First-principles data

F_S in molybdenite (MoS2) (P63/mmc) (2H polytype, at the measured lattice, charge -1, atom: Mo with 5 S at 2.34 to 2.40 Å and 1 F at 2.88 Å, 2.9 Å from the defect) was studied in HSE06 ΔSCF on r2SCAN geometries (remark: such values missed their lab check, which had only other elements), where its core-level Mo 3d binding-energy shift (relative to the perfect crystal) equals -1.47 eV.